B3LYP-D4/C-PCM gives the transition state in the aqueous cleavage of the Si-O bond of Si(CH3)3-OSi(OH)3 (a cluster model of a silylated oxide or low-k film) by H3PO4 with H3O⁺ (3 further explicit waters, etchant at 1 mol/L, its parts already together, direct path with no adduct; at this point: Si-O forms, Si-O breaks and 2 H transfers) a Si-O distance (bond to the leaving group) of 1.934 Å, a magnitude of the imaginary frequency of 117 cm-1, a Si-O distance (forming bond) of 2.279 Å and an angle between the forming bond and the bond to the leaving group of 173 degrees.

r²SCAN gives the 102 O atoms in amorphous In-Ga-Zn oxide (In:Ga:Zn = 2:3:1) (defect-free, quenched sample 2) (remark: not checked against measurements; a learned potential made the glass) a mean initial-state O 1s binding-energy shift (of the 9 bonded to 2 Ga and 1 Zn, relative to the mean of all) of -0.16 eV, a mean initial-state O 1s binding-energy shift (of the 9 bonded to 3 Ga, relative to the mean of all) of -0.12 eV, a mean initial-state O 1s binding-energy shift (of the 9 bonded to 2 In and 1 Ga, relative to the mean of all) of -0.21 eV, a mean initial-state O 1s binding-energy shift (of the 5 bonded to 2 In and 2 Ga, relative to the mean of all) of 0.21 eV, a mean initial-state O 1s binding-energy shift (of the 9 bonded to 2 In, 1 Ga and 1 Zn, relative to the mean of all) of 0.19 eV and a mean initial-state O 1s binding-energy shift (of the 3 bonded to 3 In, relative to the mean of all) of -0.06 eV.

r²SCAN predicts that B2 Ca1 Rh3 (P6/mmm) (r2SCAN structure) has a ballistic conductance per area (across the (0001) plane) of 0.401 ×10¹⁵ S/m², a ballistic conductance per area (across the (10-10) plane) of 0.279 ×10¹⁵ S/m², a ballistic conductance per area (across the (11-20) plane) of 0.291 ×10¹⁵ S/m² and a ballistic conductance per area (across the (10-11) plane) of 0.374 ×10¹⁵ S/m².

r²SCAN + a Boltzmann size-effect model gives Ge2 Lu1 Ni2 (I4/mmm) ((101) top surface, current in that plane and perpendicular to [010], single crystal with fully diffuse surfaces) (remark: not checked against measurements; its bulk resistivity comes from a calculation that missed its lab check) a square-wire resistivity at 295 K (5 nm wide) of 33.4 μΩ cm, a square-wire resistivity at 295 K (10 nm wide) of 25.4 μΩ cm and a square-wire resistivity at 295 K (20 nm wide) of 21.5 μΩ cm.

scalar-relativistic r²SCAN gives the isolated neutral Ru–Te diatomic system (lowest electronic state found) a highest occupied orbital energy (1.4 Å apart) of -4.26 eV, a highest occupied orbital energy (1.5 Å apart) of -4.61 eV, a highest occupied orbital energy (1.6 Å apart) of -4.69 eV, a highest occupied orbital energy (1.8 Å apart) of -4.68 eV, a highest occupied orbital energy (2 Å apart) of -4.90 eV and a highest occupied orbital energy (2.2 Å apart) of -4.88 eV.

r²SCAN+rVV10 gives a Cl atom (bonded to 3 Rh of the surface; one of 2 alike) of the adsorbed product of the step MoO2Cl* → MoO2* + Cl* (earlier: MoO2Cl2 dissociates at its bond to Cl) on bare Rh(111) slab (coverage 1.01 per nm²) (remark: the product may have lower forms) a shortest bond length Cl-Rh (to the surface) of 2.41 Å, a longest bond length Cl-Rh (to the surface) of 2.44 Å and a height above the adsorbate-free surface's top heavy atom of 1.9 Å.

PBEsol + transition-state theory with r²SCAN vibrations gives the Si-site vacancy at the Rh/Si-terminated surface of the MnP-type RhSi(010) slab (ideal cut) (remark: the same calculation in r2SCAN missed its lab check on pure metals' adatoms; a lower path may exist) a log10 of the defect's own diffusion coefficient in cm²/s at 300 °C (across [100]) of -13.7, a log10 of the surface mass-transport diffusivity δD in cm³/s at 100 °C (across [100], stoichiometric crystal) of -39.3, a log10 of the surface mass-transport diffusivity δD in cm³/s at 300 °C (across [100], stoichiometric crystal) of -28.6 and a log10 of the surface mass-transport diffusivity δD in cm³/s at 400 °C (across [100], stoichiometric crystal) of -25.6.

HSE06 gives an interstitial Zn atom in diamond cubic Si (charge +1, spin 1/2, about Td symmetry, nucleus: Si with 4 Si at 2.36 to 2.42 Å and 1 Zn at 2.76 Å, 2.76 Å from the atom with the most spin, mean of 6 alike) (remark: probably depends on the cell's size; the isotropic part lacks core polarization) a principal ²⁹Si hyperfine value (smallest in size) of -25.4 MHz, a principal ²⁹Si hyperfine value (middle in size) of -26.2 MHz and a principal ²⁹Si hyperfine value (largest in size) of -27.1 MHz.